Computed values

SrPd2AsGe in I4mm, no. 107 by DFT-LDA (remark: doubtful: it includes the strain energy of another functional's geometry) → ΔE_f -0.81 eV per atom
ordered SrZr0.5Ti0.5O3 in I4/m, no. 87, +3% biaxial strain in the (110) plane by GGA-PBEsol (remark: doubtful) → hole eff. mass (directional harmonic avg.) 1.815 m_e
cubic Laves phase YIr2, +1% biaxial strain in the (001) plane, other dimensions held by PET-MAD-S 1.6 (machine-learned potential) → strain energy 4.138 meV atom⁻¹, average in-plane stress (tensile positive) 3.623 GPa
ordered Hf0.5Ti0.5O2 in Pmmn, no. 59, at 5 GPa by PET-MAD-S 1.6 (machine-learned potential) → V/N 10.3 Å3/atom